Calculated properties

- amorphous GaZnO_x (Ga/Zn = 2/1), Ga atom (bonded to 4 O; 3.27 Å from the defect) at interstitial H (charge -1; as H on metal; nearest metals Ga at 1.6 Å, Ga at 2.7 Å, Zn at 3.0 Å, Zn at 3.0 Å and Ga at 3.1 Å): HSE06 on r2SCAN geometries (remark: such values missed their lab check; a learned potential made the glass; usually not the lowest form at this charge) quadrupole coupling C_Q of ⁷¹Ga 13.6 MHz
- amorphous GaZnO_x (Ga/Zn = 5/1), Ga atom (bonded to 4 O at 1.83 to 1.98 Å), defect-free, quenched sample 8: LAK on r2SCAN geometries (remark: such values missed their lab check; a learned potential made the glass) quadrupole coupling C_Q of ⁷¹Ga -26.2 MHz
- amorphous 1:4:1 indium-gallium-zinc oxide, Ga atom (bonded to 5 O; 2.77 Å from the defect) at interstitial H (charge +1; as a hydroxyl; nearest metals Ga at 2.4 Å, Ga at 2.4 Å, Ga at 2.8 Å, Zn at 3.0 Å and Ga at 3.1 Å): HSE06 on r2SCAN geometries (remark: such values missed their lab check; a learned potential made the glass) quadrupole coupling C_Q of ⁷¹Ga 18.4 MHz
- amorphous Ga2O3 (a-Ga2O3), Ga atom (bonded to 5 O; 3.66 Å from the defect) at an O vacancy (charge 0; the missing O was bonded to 3 Ga; nearest metals Ga at 1.4 Å, Ga at 1.7 Å, Ga at 2.3 Å, Ga at 3.0 Å and Ga at 3.6 Å): LAK on r2SCAN geometries (remark: such values missed their lab check; a learned potential made the glass) quadrupole coupling C_Q of ⁷¹Ga 19.8 MHz
- amorphous 1:2:1 indium-gallium-zinc oxide, Ga atom (bonded to 4 O; 2.87 Å from the defect) at an O vacancy (charge +2; the missing O was bonded to 2 Ga and 1 Zn; nearest metals Zn at 2.1 Å, Ga at 2.3 Å, Ga at 2.9 Å, Ga at 3.0 Å and Zn at 3.7 Å): r²SCAN (remark: such values missed their lab check; a learned potential made the glass; the sign means little, as η is near 1) quadrupole coupling C_Q of ⁷¹Ga 21.1 MHz, field-gradient asymmetry η 0.97
- amorphous In-Ga oxide (In:Ga = 1:5), Ga atom (bonded to 5 O; 3.11 Å from the defect) at interstitial H (charge -1; as H on metal; nearest metals Ga at 1.5 Å, In at 2.2 Å, Ga at 2.7 Å, Ga at 3.1 Å and Ga at 3.2 Å): HSE06 on r2SCAN geometries (remark: such values missed their lab check; a learned potential made the glass; usually not the lowest form at this charge) quadrupole coupling C_Q of ⁷¹Ga 8.1 MHz
- amorphous InGaO_x (In/Ga = 1/2), Ga atom (bonded to 3 O and 1 H; to 4 O without the defect; 1.69 Å from the defect) at an O vacancy holding one H (charge +1; as H on metal; the missing O was bonded to 2 Ga; nearest metals Ga at 1.8 Å, Ga at 2.0 Å, Ga at 2.7 Å, In at 3.3 Å and In at 3.6 Å): HSE06 on r2SCAN geometries (remark: such values missed their lab check; a learned potential made the glass) quadrupole coupling C_Q of ⁷¹Ga -26.8 MHz
- amorphous InGaO_x (In/Ga = 2/1), Ga atom (bonded to 4 O; 2.77 Å from the defect) at an O vacancy with one H 2.6 Å away (charge -1; as H on metal; the missing O was bonded to 3 In and 1 Ga; the metals nearest to the vacant site are In at 1.7 Å, Ga at 2.2 Å, In at 2.2 Å, Ga at 2.5 Å and Ga at 3.5 Å): HSE06 on r2SCAN geometries (remark: such values missed their lab check; a learned potential made the glass; metals trap two of the electrons, and in HSE06 such forms are almost never as stable as charge +1; the sign means little, as η is near 1) quadrupole coupling C_Q of ⁷¹Ga -15.3 MHz
- amorphous GaZnO_x (Ga/Zn = 1/1), Ga atom (bonded to 4 O; 3.32 Å from the defect) at an O vacancy with one H 2.5 Å away (charge -1; as H on metal; the missing O was bonded to 1 Ga and 2 Zn; the metals nearest to the vacant site are Ga at 1.6 Å, Zn at 1.7 Å, Zn at 2.2 Å, Ga at 2.9 Å and Ga at 3.3 Å): LAK on r2SCAN geometries (remark: such values missed their lab check; a learned potential made the glass; metals trap two of the electrons) quadrupole coupling C_Q of ⁷¹Ga -13.2 MHz
- amorphous GaZnO_x (Ga/Zn = 1/2), Ga atom (bonded to 4 O; 3.89 Å from the defect) at interstitial H (charge -1; as H on metal; nearest metals Ga at 1.6 Å, Zn at 2.9 Å, Zn at 3.1 Å, Ga at 3.2 Å and Zn at 3.4 Å): LAK on r2SCAN geometries (remark: such values missed their lab check; a learned potential made the glass; usually not the lowest form at this charge) quadrupole coupling C_Q of ⁷¹Ga 21.0 MHz
- amorphous 1:3:6 indium-gallium-zinc oxide, Ga atom (bonded to 4 O; 3.52 Å from the defect) at interstitial H (charge +1; as a hydroxyl; nearest metals Ga at 2.5 Å, Zn at 2.6 Å, In at 3.0 Å, Zn at 3.0 Å and Zn at 3.1 Å): LAK on r2SCAN geometries (remark: such values missed their lab check; a learned potential made the glass) quadrupole coupling C_Q of ⁷¹Ga -13.8 MHz
- amorphous In-Ga-Zn oxide (In:Ga:Zn = 2:3:1), Ga atom (bonded to 4 O at 1.83 to 1.95 Å), defect-free, quenched sample 6: LAK on r2SCAN geometries (remark: such values missed their lab check; a learned potential made the glass) quadrupole coupling C_Q of ⁷¹Ga 20.6 MHz
- amorphous InGaO_x (In/Ga = 1/1), Ga atom (bonded to 5 O at 1.82 to 2.32 Å), defect-free, quenched sample 8: LAK on r2SCAN geometries (remark: such values missed their lab check; a learned potential made the glass) quadrupole coupling C_Q of ⁷¹Ga 20.4 MHz
- amorphous 3:2:1 indium-gallium-zinc oxide, Ga atom (bonded to 4 O at 1.82 to 1.89 Å) (the lower in coupling of 2 such), defect-free, quenched sample 7: r2SCAN with semicore states (remark: such values missed their lab check; a learned potential made the glass) quadrupole coupling C_Q of ⁷¹Ga 15.6 MHz
- amorphous 1:3:2 indium-gallium-zinc oxide, Ga atom (bonded to 5 O at 1.87 to 2.07 Å), defect-free, quenched sample 8: r2SCAN with semicore states (remark: such values missed their lab check; a learned potential made the glass) quadrupole coupling C_Q of ⁷¹Ga 12.1 MHz